| formula | space group | method | remark | result |
|---|---|---|---|---|
| PbHg$_{4}$S$_{5}$ | Imm2 | PBEsol | - | hole effective mass (harmonic mean over directions) 1.769 mₑ |
| Ca$_{2}$Na$_{2}$SeTeF$_{2}$ | P4mm | vdW-DF3-opt2 | - | hole effective mass (harmonic mean over directions) 0.684 mₑ |
| Mg$_{3}$CoMn$_{6}$O$_{16}$ | P3m1 | r²SCAN | not the ground state; doubtful | hole effective mass (harmonic mean over directions) 5.765 mₑ |
| Hg$_{2}$At$_{3}$Br | Cm | rVV10 | - | hole effective mass (harmonic mean over directions) 1.019 mₑ; Hill shear modulus 5.05 GPa; polycrystalline Young's modulus (Hill) 13.52 GPa; Γ-point frequency of the computational cell's topmost phonon branch 179.3 cm^-1; HgAt$_{2}$–HgBr$_{2}$ mixing energy (Cmc21 endmembers as reference) 3.463 meV atom⁻¹; Poisson's ratio (Hill) 0.339 |
| LuSc$_{3}$In$_{2}$N$_{6}$ | P3m1 | r²SCAN | - | hole effective mass (harmonic mean over directions) 0.434 mₑ |
| ordered Hg$_{0.2}$Mg$_{0.8}$S | I$\bar{4}$m2 | AM05 | - | hole effective mass (harmonic mean over directions) 0.783 mₑ |
| HfV3S6 | R-3 | r²SCAN-L | - | hole effective mass (harmonic mean over directions) 2.241 mₑ |
| Rb$_{2}$Sb$_{2}$STe$_{2}$Se | P1 | TASK | doubtful | hole effective mass (harmonic mean over directions) 1.788 mₑ |
| ordered MgP$_{0.5}$As$_{1.5}$ | Cmc2$_{1}$ | N12 | - | hole effective mass (harmonic mean over directions) 0.205 mₑ |
| CdHe$_{2}$HfF$_{6}$ | Fm$\bar{3}$m | mBJ | doubtful | hole effective mass (harmonic mean over directions) 1.111 mₑ |
| Rb$_{2}$NaInICl$_{3}$ | Pm | r²SCAN | doubtful | hole effective mass (harmonic mean over directions) 2.662 mₑ |
| FrAlS$_{2}$ | C2/c | r²SCAN+rVV10 | - | hole effective mass (harmonic mean over directions) 1.930 mₑ |
| Sr$_{3}$In$_{4}$O$_{9}$ | R3 | BLYP | doubtful | hole effective mass (harmonic mean over directions) 2.067 mₑ |
| KTlGeCl$_{6}$ | F$\bar{4}$3m | r²SCAN | doubtful | hole effective mass (harmonic mean over directions) 1.534 mₑ |
| Pb$_{2}$Cd$_{2}$S$_{3}$Te | R3m | vdW-DF3-opt2 | - | hole effective mass (harmonic mean over directions) 0.885 mₑ |
| AlB$_{4}$P$_{4}$Sb | I$\bar{4}$ | MS0 | - | hole effective mass (harmonic mean over directions) 0.455 mₑ |